Simulation summary

According to transition-state theory with Eckart tunneling on PBE0-D3(BJ)//ωB97X-D3(BJ), the silylation channel of the gas-phase MoF$_5$ + Si$_2$H$_6$ reaction leading to Mo(SiH$_3$)F$_4$ + SiH$_3$F (remark: not checked against measurements; part of the path wasn't followed, so the barrier may be higher) has a log10 k$_{HPL}$ at 100 °C (k in cm³/molecule/s) of -19.5, a log10 k$_{HPL}$ at 200 °C (k in cm³/molecule/s) of -18.6, a log10 k$_{HPL}$ at 300 °C (k in cm³/molecule/s) of -18.0 and a log10 k$_{HPL}$ at 400 °C (k in cm³/molecule/s) of -17.5.
At the HISS level, an O vacancy near the interface of SiO2 on Si(001) (0.6 Å into the amorphous SiO2 from interface 2, at a site bonded to 2 Si) (remark: one site in one model; the same calculation in HSE06 missed its lab check) shows a U_eff (q = +1) of -1.31 eV.
According to ωB97M-V//ωB97X-D3(BJ), the gas-phase dissociation GaH3(OMe2)⁺ → GaH3⁺ (as loosely held pieces) + Me2O (remark: not checked against measurements) has a 0 K dissociation energy of 1.95 eV.
At the PBEsol level, C on Zr's site in monoclinic ZrO2 (P21/c) (neutral, C relaxed off the site, like an interstitial beside a vacancy) shows a distance r(C–O) to the 7th nearest O (counting atoms neighbouring C or its site before relaxation) of 3.32 Å, a C–O stretching force constant for the 7th nearest O among the neighbors of C and of its initial site of -0.6 eV/Å², a distance r(C–O) to the 8th nearest O (counting atoms neighbouring C or its site before relaxation) of 3.35 Å and a C–O stretching force constant for the 8th nearest O among the neighbors of C and of its initial site of -0.5 eV/Å².
At the r2SCAN+rVV10 level, Si2Cl6 adsorbed on hydroxylated wurtzite ZnO(10-10), with 3.0 terminal OH, 3.0 bridging OH and 3.0 H2O per nm² (coverage 0.75 per nm², intact) (remark: not checked against measurements; at best metastable, as a reacted form is lower in r2SCAN+rVV10; a bond of the surface opens) shows a ΔE$_{ads}$ (negative means binding) of -1.32 eV.
According to r2SCAN, MgF$_2$ (001) (#136) (rutile-type structure, 18.2 Å slab, relaxed in the 1×1 cell, cut between atomic planes 1.52 Å apart, with Mg and F outermost on both sides, for the Mg atom 0.24 Å below the outermost atom) has an outward relaxation relative to the bulk-terminated position of -0.21 Å, a lateral displacement relative to the bulk-terminated position of 0.00 Å, a Bader effective charge Q of 1.72 e and a nearest Mg–F separation of 1.869 Å.
At the HSE06 + Boltzmann transport with a constant mean free path level, Heusler Cu$_2$TiIn (r²SCAN geometry) (remark: the same calculation in r2SCAN missed its lab check) shows an apparent carrier concentration from the magnitude of the mean Hall coefficient at 295 K of 2.92 ×10²² cm⁻³ and a Hall mobility μ$_H$ at 295 K per nanometer of mean free path of 1.72 cm²/Vs.
According to optB88-vdW//rev-vdW-DF2, the reaction Cu(hfac)(vtms)* → Cu(CF3C(O)CC(CF3)O)(vtms)* + H* on Al-terminated θ-CuAl2(001) (hfac: hexafluoroacetylacetonate, vtms: vinyltrimethylsilane, SiC5H12) (remark: the same calculation in rev-vdW-DF2 missed its lab check; it probably has a faster way to split) has an E$_a$ from the adsorbed reactant of 1.69 eV and a saddle-point energy with respect to the gaseous reactant of -2.00 eV.
According to HSE06 ΔSCF on r2SCAN+rVV10 geometries, a Si atom (bonded to 2 N and 2 C) of intact adsorbed SiMe2(NMe2)2 on hydroxylated m-HfO$_2$($\bar{1}$11) with terminal and bridging OH coverages of 2.3 and 2.3 nm⁻² (coverage 0.76 × 10¹⁴ cm⁻²) (remark: not checked against measurements) has a ΔE$_b$(Si 2p3/2) vs. gas-phase (CH3)2Si[N(CH3)2]2 (Si bonded to 2 N and 2 C) of 0.33 eV.
At the r2SCAN ΔSCF on r2SCAN+rVV10 geometries level, a Cl atom (in C2H6ClSi; bonded to Si; accepting 2 H bonds from O) of the adsorbed product of the step O-H* + SiMe3Cl → O-SiMe2Cl* + CH4 on α-cristobalite SiO2(101) with 4.9 single silanols per nm² (coverage 0.61 per nm²) (remark: its lab check passed, but had no case like this; the product may have lower forms) shows an E$_B$(Cl 2p3/2) (adsorbate-free surface E$_{vac}$ = 0, calibrated to one experimental line) of 205.89 eV.
At the RPBE ΔSCF on r2SCAN+rVV10 geometries level, a Cl atom (in BCl2; bonded to B) of reacted BCl3 (split into BCl2 (on O and Ru) and Cl (on Ru)) on Ru(0001)-(2×2) with 0.25 ML of O in hcp sites (coverage 0.99 × 10¹⁴ cm⁻²) (remark: its lab check passed, but had no case like this; other products may be lower) shows an E$_B$(Cl 2p3/2) (E$_F$ = 0, calibrated to one experimental line) of 199.65 eV.
According to B2GP-PLYP-D3(BJ)//ωB97X-D3(BJ), the loss of O⁻ from NbO$_2$Br on gas-phase electron attachment to leave neutral NbOBr (remark: not checked against measurements) has a thermochemical threshold at 0 K of 5.54 eV.